| crystal | symmetry | functional | remark | energy of formation [eV/atom] |
|---|---|---|---|---|
| CaAg2AlS4 | I-42m | DFT-HSE06 | doubtful: it includes the strain energy of another functional's geometry | -0.95 |
| MgZn2As2 | P-3m1 | DFT-HSE06 | - | -0.44 |